AlH$_{4}$Rb (space group I4$_{1}$/amd) by r²SCAN → magnetic moment 0.00 μ_B/atom